LDA gives monoclinic FeMnO₂ (C2/m) a net magnetic moment of 0.00 μB/atom. PBE0 predicts that tetragonal CaCu₂S₂ (I4/mmm) has a calculated smallest direct gap of 2.905 eV. PBEsol gives tetragonal YBiV₂O₈ (I4̄) a formation energy of -2.57 eV/atom. PBEsol predicts that rhombohedral Ta₂NbVC₃ (R3m) has a lattice constant a of 3.079 Å, a lattice constant c of 29.63 Å, a density of 11.09 g/cm³, a mean distance to the nearest neighbour of 2.141 Å, a shortest distance from V to its first shell of neighbours of 2.028 Å and a longest distance from V to its first shell of neighbours of 2.028 Å.